DFT results

When a substitutional yttrium impurity at the hafnium site next to a substitutional sulfur impurity at the oxygen site in m-HfO₂ (charge +1, on the O site with 3 Hf at 2.04 to 2.14 Å, atom: Y with 6 O at 2.12 to 2.32 Å and 1 S at 2.71 Å, part of the defect) is calculated with r2SCAN, the net Bader charge on Y in the ground state is 2.20 e.